First-principles data

Task: estimate the PBEsol result for TiMoCN in No. 160.
Answer: V/N 9.8 Å³/atom

Task: estimate the PW91 result for ZrHfGe₂ in No. 59.
Answer: electronic DOS in a window of about ±0.4 eV centered on the Fermi energy 0.432 states/eV per atom

Q: What does HSE06@PBE give for RbBiO₂ in No. 15?
A: The computed Eg^dir is 3.206 eV.

Task: estimate the PBEsol result for Na2CO3 in C2/m (-1.5% biaxial strain in the (001) plane).
Answer: computed Eg^dir 4.090 eV

Task: estimate the PBEsol result for InCuO in No. 67 (remark: doubtful: it relaxed to a cell whose proportions differ from the given one's by over 8%).
Answer: arithmetic mean of the Voigt and Reuss shear moduli 6.92 GPa, isotropic Young's modulus in the Voigt–Reuss–Hill (VRH) scheme 19.82 GPa, ν (Hill average) 0.432, polycrystalline P-wave velocity 2.945 km/s, transverse sound velocity vt of the polycrystalline aggregate 1.018 km/s and Debye temperature (elastic) 136.4 K

Q: What does rSCAN give for TiNbN₂ in No. 123 (shear strain of +1.5% between the [110] and [001] directions)?
A: The computed E_gap is 0.00 eV.

Task: estimate the LDA result for PtIrGeSi in No. 31.
Answer: electronic DOS in a window of about ±0.2 eV centered on the Fermi energy 0.144 states/eV per atom

Q: What does rev-vdW-DF2 give for Sn4Pb4C5Ge3 in P3m1?
A: The electronic DOS in a window of about ±0.4 eV centered on the Fermi energy is 0.312 states/eV per atom.